Simulation summary

1. double perovskite IrLa2NiO6: r2SCAN+U 44 component of the elastic stiffness tensor in Voigt notation 72.9 GPa, 55 component of the elastic stiffness tensor in Voigt notation 45.1 GPa, 66 component of the elastic stiffness tensor in Voigt notation 74.5 GPa, 15 component of the elastic stiffness tensor in Voigt notation 5.9 GPa, 25 component of the elastic stiffness tensor in Voigt notation -0.2 GPa, 35 component of the elastic stiffness tensor in Voigt notation -8.6 GPa
2. O10P2Pb2U [P-1]: DFT-r2SCAN 44 component of the elastic stiffness tensor in Voigt notation 14.8 GPa, 55 component of the elastic stiffness tensor in Voigt notation 30.1 GPa, 66 component of the elastic stiffness tensor in Voigt notation 17.4 GPa, 14 component of the elastic stiffness tensor in Voigt notation -2.9 GPa, 15 component of the elastic stiffness tensor in Voigt notation -2.9 GPa, 16 component of the elastic stiffness tensor in Voigt notation -4.6 GPa
3. intermetallic Y3FeZn [C2/m]: DFT-r2SCAN 11 component of the elastic stiffness tensor in Voigt notation 84.2 GPa, 12 component of the elastic stiffness tensor in Voigt notation 37.1 GPa, 13 component of the elastic stiffness tensor in Voigt notation 32.5 GPa, 22 component of the elastic stiffness tensor in Voigt notation 74.7 GPa, 23 component of the elastic stiffness tensor in Voigt notation 40.2 GPa, 33 component of the elastic stiffness tensor in Voigt notation 86.3 GPa
4. C13H9F2NO [P-1]: r2SCAN+rVV10 24 component of the elastic stiffness tensor in Voigt notation -0.7 GPa, 25 component of the elastic stiffness tensor in Voigt notation 0.6 GPa, 26 component of the elastic stiffness tensor in Voigt notation -0.4 GPa, 34 component of the elastic stiffness tensor in Voigt notation -9.4 GPa, 35 component of the elastic stiffness tensor in Voigt notation 5.2 GPa, 36 component of the elastic stiffness tensor in Voigt notation -1.3 GPa